rev-vdW-DF2 run on COH adsorbed on Al-terminated Al3Ta(110) (remark: this method missed its lab check) finished: formation energy E_f with respect to gaseous CH4, H2O and H2 = 2.38 eV
rev-vdW-DF2 run on CH2OH on tetragonal WSi2(112) with Si termination (remark: this method missed its lab check) finished: formation energy E_f with respect to gaseous CH4, H2O and H2 = 0.59 eV